Compound & System & Method & Remark & log10(rate on NiAl(110) / rate on SiO$_2$) at 150 °C & log10(rate on NiAl(110) / rate on SiO$_2$) at 250 °C & log10(rate on NiAl(110) / rate on SiO$_2$) at 350 °C \\
\hline
clean NiAl(110) vs. a-SiO$_2$ with 4.1 OH/nm² & initial uptake of bis(cyclopentadienyl)ruthenium with no inhibitor, precursor pressure of 10 Pa & transition-state theory on r²SCAN+rVV10 (no better than guessing on published processes) & this method missed its lab check on sticking probabilities; first steps on ideal surfaces, not a film's selectivity; one patch of a glass that a learned potential made; the slab has a lower form; this approach missed its lab check on selectivity; uptake on NiAl(110) may be too high & 13.9 & 10.4 & 8.2 \\